Calculated properties

compound & space group & system & measured & method & remark & VBM depth below vacuum [eV] \\
\hline
CdRb$_{2}$F$_{2}$Cl$_{2}$ & - & film with its surfaces parallel to the (100) planes, thickness t ≈ 9 Å (ordered-cell indices) & - & HSE12s & - & 7.32 \\
MgCd3S3Se & P3m1 & (11-20) surface, 6.2 Å film & - & r2SCAN & - & 6.23 \\
orthorhombic GaBa$_{2}$Se & Cmcm & (001) surface plane, slab thickness = 4.5 Å & - & vdW-DF-cx & - & 1.41 \\
trigonal FeSrO$_{6}$I & P312 & (11-20) surface plane, slab thickness = 10.4 Å & - & r2SCAN & not the ground state & 6.51 \\
monoclinic BiScCa$_{2}$O$_{6}$ & P2$_{1}$/c & (010) surface plane, slab thickness = 11.5 Å & - & HSE06 & - & 7.00 \\
Al5As2Sb3 & R3m & (11-20) surface, 8.4 Å film & - & HISS & - & 5.69 \\
In3Ga2As5 & C2 & (100) surface, 18.7 Å film & - & PBEsol & - & 4.53 \\
monoclinic Bi$_{2}$AgO$_{3}$F & P2$_{1}$/m & (010) surface plane, slab thickness = 8.9 Å & - & r2SCAN & - & 5.06 \\
MgZnO2 & Pmma & (100) surface, 6.4 Å film & - & vdW-DF2 & - & 5.59 \\
rhombohedral Ga$_{2}$InBAs$_{4}$ & R3m & (11-20) surface plane, slab thickness = 3.9 Å & - & r2SCAN & - & 5.53 \\
AcHO2 & P21 & (100) surface, 4.2 Å film & - & PBEsol & - & 4.58 \\
orthorhombic cadmium telluride & Pmmn & (100) surface plane, slab thickness = 11.5 Å & CdTe (F-43m): ionisation energy = 5.7 eV & PBEsol & - & 5.38 \\
monoclinic GaTe & C2/m & sheet, 2 layers & GaTe (C2/m): ionisation energy = 4.95 eV & r²SCAN+D3(BJ) & - & 5.17 \\
orthorhombic ordered Cd$_{0.4}$Hg$_{0.6}$S$_{0.6}$Se$_{0.4}$ & Imm2 & (010) surface plane, slab thickness = 8.5 Å & - & r²SCAN+D3(BJ)-ATM & - & 5.75 \\
tetragonal AlNaSi & P4/nmm & (100) surface plane, slab thickness = 8.2 Å & - & r2SCAN & - & 3.42 \\
rhombohedral ordered Cd$_{0.4}$Zn$_{0.6}$S$_{0.4}$Te$_{0.6}$ & R3m & (11-20) surface plane, slab thickness = 8.4 Å & - & r2SCAN & - & 5.67 \\